Formula & Space group & Case & Method & avg. dopant–NN distance (14 neighbors) [Å] & Change in cell volume per atom [%] \\
\hline
YGa$_{5}$Al & P4/mmm & Ca-on-Y substitution, 25% Ca doping & r2SCAN & 3.103 & 0.161 \\